Relaxed structures from a DFT study of these cases:
- S on Si's site with added H near the interface of SiO2 on Si(001)
- S on Si's site near the interface of SiO2 on Si(001)

They can include metastable forms and reference structures, such as a clean host or a free molecule. Learned potentials proposed many of the starting structures, and made any amorphous part.

A periodic cell (H7O86SSi165, net moment 1 μB), relaxed in r2SCAN:
259
Lattice="12.1738 0 0 0 12.1738 0 -0.3008 0.1299 29.8115" pbc="T T T"
O 0.981 8.326 0
O 5.984 6.066 0.101
Si 9.369 11.248 0.104
O 3.825 1.384 0.207
Si 2.476 8.95 0.404
Si 2.273 0.924 0.533
O 10.428 10.09 0.475
Si 4.495 5.551 0.641
Si 11.742 7.678 0.632
Si 7.124 10.561 0.624
Si 5.303 1.917 0.697
Si 11.92 3.908 0.731
Si 7.471 6.614 0.671
Si 9.572 3.283 0.891
O 9.881 0.305 1.005
Si 2.329 10.982 1.677
Si 3.529 7.338 1.826
Si 6.123 0.073 1.922
Si 1.128 2.431 1.944
Si 7.211 8.585 1.931
Si 10.916 9.431 1.921
Si 8.422 4.961 2.036
Si 12.112 5.867 1.982
Si 4.832 3.731 2.069
Si 9.67 1.392 2.215
Si 4.179 11.556 3.142
Si 5.335 8.005 3.244
Si 0.524 10.413 3.163
Si 2.929 3.135 3.315
Si 1.775 6.636 3.261
Si 9.047 9.088 3.328
Si 7.813 0.683 3.432
Si 11.595 1.774 3.441
Si 6.651 4.276 3.413
Si 10.257 5.551 3.386
Si 1.13 8.543 4.544
Si 3.552 1.212 4.562
Si 5.999 6.171 4.645
Si 4.751 9.801 4.628
Si 10.89 3.669 4.684
Si 2.372 4.91 4.724
Si 8.445 10.955 4.667
Si -0.042 12.103 4.721
Si 7.208 2.471 4.793
Si 9.657 7.34 4.761
Si 1.786 0.599 6.018
Si 5.332 1.819 6.029
Si 0.527 4.297 6.046
Si 4.208 5.518 6.044
Si 11.527 7.965 6.022
Si 2.933 9.147 5.977
Si 6.591 10.37 6.006
Si 10.266 11.545 6.043
Si 9.081 3.059 6.066
Si 7.805 6.731 6.062
Si 9.671 1.214 7.392
Si 1.143 2.442 7.367
Si 4.78 3.662 7.388
Si 8.455 4.889 7.397
Si -0.07 6.127 7.391
Si 3.569 7.341 7.384
Si 7.194 8.564 7.399
Si 10.88 9.749 7.421
Si 2.357 10.955 7.386
Si 5.979 12.18 7.399
Si 7.825 0.635 8.739
Si 11.491 1.841 8.739
Si 2.953 3.059 8.745
Si 6.634 4.244 8.732
Si 10.278 5.518 8.754
Si 1.754 6.711 8.754
Si 5.39 7.928 8.771
Si 9.026 9.148 8.756
Si 0.532 10.387 8.766
Si 4.162 11.542 8.774
Si -0.08 0.046 10.128
Si 3.551 1.226 10.106
Si 7.25 2.455 10.13
Si 10.903 3.679 10.102
Si 2.373 4.881 10.119
Si 6.046 6.069 10.087
Si 9.626 7.316 10.118
Si 1.118 8.535 10.097
Si 8.425 10.993 10.101
Si 4.761 9.724 10.159
Si 5.394 1.823 11.441
Si 4.25 5.424 11.44
Si 11.449 7.95 11.434
Si 1.738 0.638 11.51
Si 9.079 3.121 11.491
Si 0.556 4.256 11.477
Si 7.83 6.675 11.514
Si 2.913 9.072 11.507
Si 6.605 10.381 11.469
Si 10.243 11.635 11.463
Si 12.02 6.095 12.701
Si 9.682 1.31 12.843
Si 4.83 3.61 12.849
Si 3.697 7.231 12.797
Si 7.198 8.544 12.797
Si 10.801 9.775 12.772
Si 2.3 10.925 12.816
Si 5.982 12.206 12.828
Si 1.18 2.472 12.929
Si 8.479 4.892 12.956
Si 7.806 0.765 14.149
S 2.141 6.326 14.053
Si 8.98 9.209 14.143
Si 0.418 10.38 14.125
Si 4.131 11.519 14.141
Si 10.374 5.601 14.247
Si 5.402 7.971 14.195
Si 11.482 1.921 14.269
Si 3.084 2.958 14.296
Si 6.59 4.22 14.283
H 0.519 7.446 15.348
Si 8.315 11.083 15.418
Si 6.007 6.156 15.5
Si 9.732 7.488 15.538
Si 11.999 12.158 15.507
Si 3.591 1.067 15.631
Si 2.656 4.846 15.619
Si 4.713 9.748 15.574
Si 10.944 3.775 15.655
Si 7.156 2.396 15.758
Si 0.759 8.811 15.827
Si 7.946 6.603 16.677
Si 1.76 0.126 16.83
Si 6.399 10.915 16.778
Si 10.121 11.546 16.812
Si 8.903 3.569 16.897
Si 0.707 4.456 16.909
Si 2.762 9.364 16.878
Si 5.534 1.045 17.004
O 8.292 5.073 17.149
Si 4.382 5.591 17.074
Si 11.038 8.709 17.154
O 2.35 10.87 17.387
O 0.403 5.91 17.59
O 10.364 10.12 17.612
H 9.836 0.427 17.819
H 4.886 4.382 17.792
O 7.796 7.605 17.958
O 1.256 0.861 18.193
O 1.131 3.47 18.152
O 3.029 8.419 18.204
O 6.887 10.169 18.171
O 9.234 3.112 18.439
O 11.242 7.916 18.565
Si 4.136 7.328 18.696
Si 7.013 8.698 18.842
O 10.39 5.466 18.95
Si 11.695 6.399 18.86
Si 1.608 2.191 19.026
O 5.505 8.139 19.018
Si 4.615 1.369 19.204
O 3.219 2.238 19.237
Si 9.667 4.176 19.593
O 4.322 12.049 19.809
O 5.643 2.152 20.186
O 0.419 6.322 20.183
O 3.706 6.73 20.167
O 7.833 8.844 20.222
O 0.794 2.088 20.423
O 8.398 4.694 20.419
O 10.741 3.463 20.528
H 2.138 11.024 20.605
O 6.065 5.747 20.804
O 10.619 0.907 21.123
O 8.024 1.498 21.068
H 2.41 7.967 21.107
O 8.742 11.171 21.122
Si 3.469 11.417 21.061
Si 11.548 2.247 21.182
Si 4.708 6.382 21.417
Si 6.572 2.049 21.506
Si 7.273 4.954 21.524
Si 8.139 9.73 21.541
Si 9.138 0.47 21.637
Si 0.544 6.939 21.669
O 4.226 10.133 21.692
O 1.708 8.053 21.76
O 6.745 3.538 22.114
O 11.32 7.631 22.069
O 3.355 0.383 22.209
O 5.077 7.733 22.211
O 6.742 9.859 22.335
O 4.015 5.27 22.356
O 9.215 9.056 22.518
O 5.881 1.091 22.628
O 0.81 5.673 22.643
Si 5.254 9.292 22.601
O 11.792 2.676 22.723
O 7.781 5.862 22.767
Si 4.358 1.154 23.21
O 3.926 2.704 23.177
O 9.975 4.592 23.209
Si 10.399 8.244 23.23
O 9.051 0.558 23.253
Si 3.892 4.246 23.604
Si 11.009 3.53 23.857
Si 8.955 5.667 23.866
O 9.732 7.057 24.119
Si 1.092 5.313 24.184
O 11.303 9.155 24.225
O 4.996 9.452 24.201
O 2.467 4.5 24.311
O 11.316 0.249 24.451
Si 9.866 0.946 24.585
O 4.268 0.462 24.68
O -0.085 4.342 24.744
O 5.059 4.521 24.698
O 10.11 2.534 24.754
O 1.157 6.68 25.028
O 1.718 12.001 24.957
O 4.817 7.065 25.128
O 8.382 5.117 25.264
Si 5.448 8.518 25.451
O 7.075 8.497 25.598
Si 0.239 12.168 25.597
Si 11.194 9.389 25.835
Si 3.107 12.284 25.756
O 9.078 0.444 25.882
Si 4.956 5.638 25.868
O 9.601 9.436 26.097
O -0.229 10.763 26.295
Si 1.132 7.387 26.479
O 2.276 8.532 26.501
O 0.331 1.33 26.553
O 11.878 8.147 26.638
Si 8.085 9.269 26.615
O 2.927 1.405 26.725
Si 7.753 5.083 26.745
O 3.329 11.014 26.727
O 3.684 5.276 26.774
O 6.289 5.767 26.762
O 7.464 10.755 26.806
O 4.835 8.981 26.882
O 7.454 3.562 27.184
Si 8.29 12.098 27.171
Si 3.339 9.488 27.255
Si 1.572 1.937 27.448
O 1.761 3.558 27.606
O 1.389 6.217 27.591
O 7.282 1.041 27.741
Si 2.482 5.017 27.813
O 8.745 5.878 27.755
O 8.179 8.474 28.019
Si 7.292 2.517 28.398
O 9.332 11.729 28.352
Si 8.748 7.154 28.789
O 3.032 9.388 28.844
O 1.283 1.217 28.874
H -0.154 4.277 29.133
O 5.902 2.604 29.24
H 6.035 10.475 29.193
O 8.571 2.796 29.34
O 3.162 5.156 29.279
O 10.278 7.423 29.32

A periodic cell (H7O86SSi165, net moment 1 μB), relaxed in r2SCAN:
259
Lattice="12.1738 0 0 0 12.1738 0 -0.3008 0.1299 29.8115" pbc="T T T"
O 0.982 8.337 -0.001
O 5.985 6.079 0.102
Si 9.377 11.259 0.105
O 3.826 1.397 0.209
Si 2.477 8.956 0.405
Si 2.277 0.931 0.534
O 10.436 10.099 0.47
Si 4.497 5.559 0.641
Si 11.743 7.687 0.628
Si 7.131 10.576 0.623
Si 5.304 1.931 0.697
Si 11.924 3.918 0.722
Si 7.474 6.627 0.666
Si 9.576 3.292 0.887
O 9.896 0.312 1.01
Si 2.34 10.991 1.678
Si 3.535 7.349 1.825
Si 6.13 0.089 1.92
Si 1.132 2.444 1.939
Si 7.22 8.6 1.927
Si 10.924 9.444 1.917
Si 8.431 4.977 2.026
Si 12.12 5.877 1.974
Si 4.839 3.745 2.07
Si 9.679 1.405 2.213
Si 4.19 11.571 3.144
Si 5.342 8.022 3.237
Si 0.53 10.43 3.158
Si 2.932 3.151 3.308
Si 1.779 6.651 3.255
Si 9.057 9.111 3.324
Si 7.82 0.703 3.428
Si 11.601 1.794 3.439
Si 6.663 4.3 3.403
Si 10.265 5.568 3.376
Si 1.139 8.562 4.536
Si 3.557 1.233 4.556
Si 6.01 6.192 4.637
Si 4.769 9.816 4.627
Si 10.898 3.692 4.679
Si 2.38 4.929 4.716
Si 9.669 7.358 4.748
Si 8.459 10.979 4.667
Si -0.034 12.123 4.717
Si 7.223 2.501 4.779
Si 1.79 0.624 6.014
Si 5.346 1.858 6.004
Si 0.536 4.32 6.039
Si 4.216 5.543 6.032
Si 7.821 6.752 6.049
Si 11.536 7.986 6.011
Si 2.942 9.171 5.966
Si 6.614 10.383 6.008
Si 10.277 11.577 6.047
Si 9.089 3.087 6.062
Si 6.003 0.049 7.355
Si 9.688 1.256 7.399
Si 1.154 2.473 7.365
Si 4.79 3.692 7.375
Si 8.457 4.916 7.392
Si -0.057 6.15 7.382
Si 3.581 7.369 7.369
Si 7.224 8.571 7.405
Si 10.892 9.769 7.411
Si 2.37 10.981 7.375
Si 7.832 0.66 8.718
Si 2.965 3.096 8.738
Si 6.631 4.284 8.727
Si 10.29 5.535 8.741
Si 1.764 6.743 8.74
Si 4.191 11.608 8.72
Si 11.511 1.886 8.755
Si 5.401 7.956 8.755
Si 9.063 9.155 8.774
Si 0.538 10.409 8.751
Si -0.07 0.066 10.112
Si 3.567 1.262 10.086
Si 7.24 2.478 10.099
Si 10.904 3.726 10.128
Si 2.382 4.921 10.109
Si 6.014 6.1 10.096
Si 9.659 7.303 10.14
Si 1.14 8.564 10.087
Si 4.807 9.805 10.08
Si 8.439 11.017 10.08
Si 5.397 1.869 11.434
Si 2.974 9.188 11.399
Si 6.619 10.421 11.444
Si 10.252 11.644 11.439
Si 1.749 0.662 11.476
Si 9.059 3.113 11.471
Si 0.596 4.296 11.504
Si 4.206 5.496 11.479
Si 7.821 6.692 11.495
Si 11.502 7.954 11.471
Si 3.756 7.433 12.677
Si 6 0.074 12.807
Si 9.666 1.298 12.821
Si 4.788 3.65 12.844
Si 12.042 6.091 12.843
Si 7.218 8.575 12.759
Si 10.822 9.792 12.758
Si 2.349 10.972 12.773
Si 1.163 2.468 12.897
Si 8.393 4.865 12.911
Si 8.995 9.219 14.118
Si 0.493 10.308 14.06
Si 4.157 11.597 14.119
Si 7.815 0.759 14.164
Si 11.479 1.869 14.222
Si 10.273 5.494 14.217
Si 5.43 8.035 14.152
Si 3.012 3.031 14.27
Si 6.533 4.242 14.293
S 1.452 6.642 14.399
Si 9.649 7.4 15.447
Si 8.353 11.079 15.445
Si -0.098 12.117 15.444
Si 5.914 6.192 15.478
Si 4.773 9.821 15.522
Si 3.564 1.105 15.648
Si 10.857 3.679 15.636
Si 2.403 4.886 15.624
Si 0.954 8.565 15.596
Si 7.108 2.397 15.748
H 3.423 7.559 16.227
Si 7.867 6.586 16.662
Si 10.261 11.426 16.735
Si 2.909 9.074 16.753
Si 6.421 10.931 16.782
Si 1.804 12.133 16.812
Si 8.83 3.55 16.899
Si 0.596 4.249 16.934
Si 11.163 8.44 16.914
Si 5.519 1.051 17.01
Si 4.149 5.803 16.956
O 8.252 5.066 17.139
O 2.287 10.626 17.142
O 10.662 9.937 17.299
H 4.54 4.449 17.54
O 0.366 5.679 17.671
H 10.037 0.158 17.894
O 7.785 7.616 17.921
O 0.993 3.169 18.087
O 6.851 10.151 18.178
O 1.364 0.588 18.257
O 3.054 8.524 18.332
O 9.187 3.098 18.433
O 11.329 7.804 18.404
Si 4.099 7.352 18.759
Si 6.999 8.679 18.846
Si 11.673 6.308 18.878
Si 1.584 1.987 19.022
O 10.307 5.473 19.021
O 5.523 8.082 19.083
Si 4.602 1.351 19.215
O 3.183 2.182 19.24
Si 9.635 4.131 19.611
O 4.335 12.023 19.813
O 5.61 2.147 20.209
O 0.387 6.298 20.205
O 3.683 6.718 20.221
O 7.856 8.822 20.207
O 0.77 1.931 20.421
O 10.766 3.4 20.466
O 8.373 4.591 20.476
H 2.144 10.984 20.585
O 6.05 5.705 20.829
O 10.578 0.868 21.143
O 7.995 1.486 21.087
H 2.397 7.957 21.122
O 8.7 11.156 21.113
Si 3.468 11.378 21.052
Si 11.534 2.184 21.169
Si 4.698 6.35 21.446
Si 6.539 2.027 21.527
Si 8.13 9.703 21.535
Si 9.096 0.443 21.65
Si 7.245 4.908 21.561
Si 0.534 6.921 21.685
O 4.224 10.095 21.689
O 1.69 8.04 21.771
O 11.31 7.61 22.085
O 3.34 0.342 22.206
O 6.702 3.506 22.168
O 5.079 7.693 22.249
O 6.737 9.812 22.333
O 4.006 5.236 22.386
O 9.22 9.057 22.517
O 5.857 1.05 22.635
Si 5.247 9.259 22.606
O 11.78 2.661 22.697
O 0.809 5.655 22.656
O 7.765 5.835 22.785
Si 4.334 1.115 23.213
O 3.902 2.667 23.199
O 9.982 4.598 23.194
Si 10.392 8.238 23.239
O 9.015 0.512 23.267
Si 3.88 4.21 23.627
Si 11 3.515 23.833
Si 8.955 5.656 23.868
O 9.713 7.056 24.125
Si 1.084 5.286 24.197
O 11.3 9.145 24.234
O 4.988 9.439 24.205
O 2.458 4.475 24.338
O 11.295 0.241 24.46
Si 9.841 0.933 24.581
O 4.252 0.425 24.683
O 10.081 2.524 24.715
O -0.094 4.306 24.739
O 5.048 4.488 24.723
O 1.135 6.651 25.046
O 1.697 11.994 24.96
O 4.821 7.046 25.133
O 8.399 5.1 25.271
Si 5.443 8.504 25.453
O 7.07 8.493 25.602
Si 0.221 12.164 25.604
Si 11.188 9.383 25.841
Si 3.088 12.267 25.758
O 9.06 0.459 25.892
Si 4.956 5.621 25.877
O 9.594 9.436 26.097
O -0.24 10.759 26.305
Si 1.119 7.372 26.489
O 2.268 8.512 26.506
O 0.318 1.327 26.56
O 11.869 8.141 26.648
Si 8.079 9.268 26.615
O 2.917 1.392 26.724
Si 7.76 5.074 26.746
O 3.307 10.999 26.731
O 3.683 5.28 26.791
O 6.294 5.751 26.764
O 7.458 10.754 26.812
O 4.827 8.969 26.882
O 7.466 3.551 27.184
Si 8.279 12.099 27.178
Si 3.331 9.473 27.255
Si 1.566 1.931 27.449
O 1.763 3.551 27.612
O 1.38 6.208 27.608
O 7.268 1.033 27.761
Si 2.479 5.012 27.822
O 8.747 5.874 27.759
O 8.177 8.474 28.019
Si 7.291 2.516 28.401
O 9.332 11.737 28.352
Si 8.749 7.156 28.785
O 3.034 9.381 28.846
O 1.282 1.212 28.877
H -0.152 4.286 29.124
O 5.901 2.622 29.241
H 6.041 10.491 29.193
O 8.571 2.793 29.345
O 3.157 5.153 29.291
O 10.278 7.429 29.319

A periodic cell (H7O86SSi165, charge -1), relaxed in r2SCAN:
259
Lattice="12.1738 0 0 0 12.1738 0 -0.3008 0.1299 29.8115" pbc="T T T"
O 5.989 6.073 0.096
Si 9.377 11.249 0.108
O 3.826 1.393 0.195
Si 2.477 8.952 0.405
Si 2.277 0.926 0.532
O 10.439 10.091 0.471
Si 4.501 5.556 0.64
Si 11.746 7.676 0.629
Si 7.132 10.567 0.626
Si 5.302 1.926 0.691
Si 11.925 3.913 0.717
Si 7.476 6.621 0.671
Si 9.578 3.29 0.884
O 9.899 0.313 0.994
Si 2.337 10.986 1.674
Si 3.537 7.344 1.823
Si 6.129 0.084 1.914
Si 1.138 2.442 1.934
Si 7.221 8.591 1.93
Si 10.927 9.431 1.918
Si 8.436 4.972 2.027
Si 12.126 5.867 1.975
Si 4.841 3.739 2.066
Si 9.682 1.399 2.206
Si 4.188 11.566 3.136
Si 5.344 8.014 3.241
Si 0.531 10.419 3.158
Si 2.937 3.146 3.307
Si 1.784 6.644 3.257
Si 9.06 9.097 3.325
Si 7.824 0.695 3.418
Si 11.605 1.786 3.43
Si 6.666 4.292 3.4
Si 10.271 5.558 3.379
Si 1.143 8.554 4.54
Si 3.564 1.227 4.55
Si 6.014 6.181 4.64
Si 4.765 9.813 4.621
Si 10.905 3.678 4.678
Si 2.386 4.92 4.72
Si 8.458 10.97 4.658
Si -0.034 12.116 4.71
Si 7.232 2.49 4.772
Si 9.675 7.347 4.752
Si 1.795 0.616 6
Si 5.357 1.85 5.998
Si 0.54 4.309 6.041
Si 4.223 5.531 6.039
Si 11.54 7.979 6.017
Si 2.948 9.162 5.971
Si 6.606 10.385 5.997
Si 10.275 11.569 6.037
Si 9.097 3.069 6.06
Si 7.825 6.739 6.052
Si 6.014 0.05 7.358
Si 9.69 1.235 7.402
Si 1.159 2.453 7.357
Si 4.801 3.674 7.377
Si 8.468 4.895 7.39
Si -0.055 6.139 7.385
Si 3.587 7.356 7.374
Si 7.211 8.571 7.385
Si 10.892 9.771 7.407
Si 2.376 10.982 7.367
Si 7.84 0.652 8.743
Si 11.516 1.866 8.747
Si 2.971 3.066 8.728
Si 6.648 4.258 8.73
Si 10.289 5.529 8.746
Si 1.769 6.73 8.741
Si 9.038 9.171 8.744
Si 0.545 10.421 8.743
Si 4.199 11.611 8.713
Si 5.411 7.943 8.759
Si -0.057 0.067 10.133
Si 3.568 1.246 10.106
Si 7.261 2.471 10.135
Si 10.924 3.705 10.116
Si 2.388 4.883 10.092
Si 6.043 6.074 10.095
Si 9.61 7.329 10.092
Si 1.132 8.571 10.061
Si 4.823 9.812 10.064
Si 8.447 11.007 10.109
Si 4.236 5.429 11.441
Si 11.439 7.985 11.379
Si 2.985 9.198 11.353
Si 1.759 0.656 11.524
Si 5.404 1.844 11.454
Si 9.099 3.124 11.494
Si 0.6 4.279 11.492
Si 7.832 6.679 11.514
Si 6.619 10.39 11.467
Si 10.269 11.643 11.468
Si 3.602 7.336 12.593
Si -0.021 6.193 12.683
Si 7.145 8.522 12.805
Si 10.816 9.774 12.772
Si 2.295 10.917 12.8
Si 5.993 12.212 12.833
Si 9.705 1.313 12.851
Si 4.845 3.632 12.875
Si 1.208 2.491 12.951
Si 8.545 4.909 12.956
S 1.71 7.087 13.671
Si 8.965 9.193 14.121
Si 4.138 11.484 14.126
Si 7.828 0.752 14.16
Si 5.293 7.911 14.157
Si 0.447 10.303 14.159
Si 11.513 1.905 14.281
Si 3.11 2.961 14.346
Si 6.638 4.226 14.285
Si 10.477 5.636 14.261
H 2.482 5.853 15.351
Si 8.334 11.059 15.424
Si 5.978 6.131 15.501
Si 9.761 7.5 15.523
Si -0.139 12.111 15.492
Si 3.589 1.016 15.622
Si 4.697 9.704 15.556
Si 10.995 3.769 15.653
Si 0.812 8.578 15.691
Si 7.179 2.39 15.763
Si 2.768 4.571 16.024
Si 7.951 6.614 16.632
Si 2.718 9.286 16.821
Si 6.396 10.883 16.755
Si 10.168 11.495 16.801
Si 8.937 3.586 16.883
Si 1.776 12.213 16.851
Si 5.534 1.023 16.993
Si 0.716 4.28 17.069
O 8.33 5.091 17.12
Si 11.152 8.673 17.078
Si 4.573 5.432 17.253
O 2.402 10.799 17.399
O 10.454 10.075 17.586
O 0.431 5.776 17.656
H 9.876 0.367 17.819
O 7.768 7.588 17.936
H 5.364 4.444 18.043
O 3.04 8.307 18.127
O 1.273 0.736 18.241
O 6.882 10.155 18.163
O 9.27 3.129 18.427
O 0.872 3.311 18.383
O 11.319 7.875 18.502
Si 4.163 7.279 18.696
Si 7.005 8.683 18.829
Si 11.732 6.371 18.874
Si 1.554 2.049 19.118
O 10.401 5.48 19.05
O 5.497 8.144 19.052
Si 4.592 1.351 19.194
O 3.173 2.196 19.252
Si 9.701 4.147 19.618
O 4.325 12.031 19.819
O 5.605 2.146 20.19
O 0.46 6.342 20.202
O 3.705 6.723 20.185
O 7.835 8.823 20.211
O 0.802 1.883 20.548
O 10.775 3.389 20.529
O 8.414 4.617 20.457
H 2.139 10.985 20.595
O 6.072 5.727 20.814
O 7.991 1.48 21.073
O 8.695 11.154 21.143
Si 3.465 11.386 21.055
O 10.579 0.856 21.177
Si 11.539 2.17 21.229
H 2.427 7.961 21.156
Si 4.708 6.357 21.42
Si 6.538 2.036 21.503
Si 7.274 4.921 21.531
Si 8.124 9.696 21.536
Si 9.088 0.447 21.662
Si 0.561 6.928 21.692
O 4.222 10.103 21.692
O 1.748 8.014 21.838
O 6.716 3.519 22.13
O 11.339 7.633 22.08
O 3.335 0.345 22.212
O 5.072 7.696 22.238
O 6.736 9.808 22.347
O 4.014 5.239 22.357
O 9.216 9.037 22.511
O 5.856 1.071 22.626
Si 5.242 9.259 22.603
O 0.781 5.647 22.661
O 11.77 2.635 22.764
O 7.782 5.839 22.77
Si 4.333 1.128 23.205
O 3.897 2.678 23.186
O 9.979 4.58 23.221
Si 10.401 8.237 23.229
O 8.995 0.553 23.28
Si 3.88 4.222 23.606
Si 10.996 3.51 23.88
Si 8.957 5.657 23.866
O 9.735 7.048 24.118
Si 1.078 5.291 24.198
O 11.294 9.153 24.231
O 4.979 9.436 24.203
O 2.46 4.487 24.32
O 11.278 0.24 24.466
Si 9.829 0.941 24.598
O 4.249 0.44 24.678
O 5.047 4.497 24.704
O 10.079 2.528 24.777
O -0.092 4.315 24.77
O 1.139 6.66 25.04
O 1.69 11.999 24.955
O 4.815 7.047 25.134
O 8.382 5.117 25.267
Si 5.438 8.504 25.451
O 7.065 8.489 25.6
Si 0.214 12.166 25.602
Si 11.182 9.384 25.839
Si 3.084 12.272 25.75
O 9.046 0.442 25.896
Si 4.95 5.618 25.87
O 9.589 9.436 26.096
O -0.242 10.758 26.303
Si 1.118 7.375 26.486
O 2.265 8.517 26.504
O 0.314 1.328 26.557
O 11.866 8.141 26.642
Si 8.074 9.261 26.616
O 2.911 1.395 26.718
Si 7.751 5.07 26.746
O 3.305 11.001 26.719
O 3.674 5.268 26.776
O 6.282 5.742 26.766
O 7.447 10.743 26.818
O 4.823 8.972 26.88
O 7.462 3.543 27.172
Si 8.27 12.087 27.186
Si 3.327 9.478 27.253
Si 1.562 1.93 27.449
O 1.757 3.55 27.612
O 1.379 6.208 27.601
O 7.265 1.027 27.766
Si 2.477 5.01 27.819
O 8.74 5.865 27.76
O 8.177 8.461 28.014
Si 7.289 2.514 28.399
O 9.328 11.719 28.351
Si 8.749 7.146 28.79
O 3.03 9.387 28.842
O 1.28 1.205 28.872
H -0.159 4.285 29.117
O 5.896 2.623 29.233
H 6.051 10.478 29.19
O 8.569 2.798 29.337
O 3.164 5.155 29.281
O 10.281 7.421 29.314
O 0.683 8.458 29.804
